{"compound": "SnPd2P", "space_group": "Pnma", "system": "As at the P position (As_P), 1 out of 8", "method": "r²SCAN+SOC", "remark": "doubtful: it includes the strain energy of another functional's geometry", "substitution energy [eV]": 0.06}
{"compound": "Nb2TaTiC3", "space_group": "R3m", "method": "GGA-PBEsol", "remark": "without LO-TO splitting", "highest zone-center phonon [cm-1]": 679}
{"compound": "In6PAs5", "space_group": "Cm", "method": "r²SCAN", "mean distance from In to its 4 nearest neighbours [Å]": 2.630}
{"compound": "(10-10) Al6RhGe2 surface", "space_group": "P-62m", "system": "11.6-Å-thick slab", "method": "GGA-PBEsol", "surface energy [J/m2]": 0.92}
{"compound": "MgCd3Ir4Rh4Al4", "space_group": "P-43m", "method": "r²SCAN", "volume [Å³/atom]": 14.7}
{"compound": "Ta3Nb4Mn", "space_group": "P4/mmm", "system": "(110) surface, 6.8 Å film", "method": "r²SCAN", "remark": "doubtful: the cells may be in different spin or electronic states, so their differences needn't come from the stated change", "magnetic moment [μB/atom]": 0.22}
{"compound": "AuRu2La5", "space_group": "Fmmm", "system": "Ni at the Ru position (Ni_Ru), 1 out of 8", "method": "LDA", "density of states within about 0.4 eV of the Fermi level [states/eV per atom]": 0.998}
{"compound": "PdCoLa2C", "space_group": "P4/mmm", "system": "Zn at the Pd position (Zn_Pd), 1 out of 6", "method": "HSE06", "density of states within about 0.4 eV of the Fermi level [states/eV per atom]": 0.405}
{"compound": "Cu3Pt2Co2", "space_group": "R3m", "method": "PET-OMat-S (machine-learned potential)", "shear modulus (Hill average) [GPa]": 74.32, "Young's modulus (Hill average) [GPa]": 196.2, "elastic constant C11 [GPa]": 323.4, "elastic constant C12 [GPa]": 132.0, "elastic constant C13 [GPa]": 110.0, "elastic constant C33 [GPa]": 288.6}
{"compound": "(010) SrLiAs surface", "space_group": "Pnma", "system": "6.7-Å-thick slab", "method": "GGA-PBEsol", "ionization potential [eV]": 3.26}
{"compound": "(010) AgSr5O6 surface", "space_group": "C2/m", "system": "15.8-Å-thick slab", "method": "r²SCAN", "surface energy [J/m2]": 1.10}
{"compound": "TcRb2Cl2I4", "space_group": "C2/m", "method": "GGA-PBEsol", "remark": "without LO-TO splitting", "highest zone-center phonon [cm-1]": 309}
{"compound": "Ga8NP7", "space_group": "R3", "system": "neutral vacant P site (Va_P) (site 3 of 3), 32-atom cell, μ_i = μ_i(pure element)", "method": "MACE-MPA-0 (machine-learned potential)", "formation energy [eV]": 1.09}
{"compound": "(100) matlockite-type BaFCl surface", "space_group": "P4/nmm", "system": "4.4-Å-thick slab", "method": "SevenNet-l3i5 (machine-learned potential)", "surface energy [J/m2]": 0.27}
{"compound": "(100) baddeleyite-type TaNO surface", "system": "14.7-Å-thick slab", "method": "HSE06", "surface energy [J/m2]": 1.43}
{"compound": "AlFe2Mn", "space_group": "I4/mmm", "system": "W at the Fe position (W_Fe), 1 out of 16", "method": "GGA-PBEsol", "remark": "doubtful: the moment doesn't fit the electron count, so bands are partly filled on this k-mesh", "net spin moment of the cell [μB]": 0.885, "largest spin moment on one atom [μB]": 2.179}